{"compound": "interstitial F at the coincidence interface of B20 CoSi(001) with TiN(001)", "system": "Γ = 1/0.77 atoms/nm², 4:9 interface supercell, twisted by 0°, TiN lattice strained -2.4% and -2.4%", "method": "r2SCAN", "remark": "not checked against measurements; an idealized interface, with no sites tried inside the TiN; r2SCAN probably overstates its magnetism; may not be fully relaxed; the host has moments that may be an artifact; the interface was relaxed in a higher electronic state", "free-surface segregation energy from an interstitial site in bulk CoSi (negative if bound) (solute on the TiN fracture surface) [eV]": -7.16}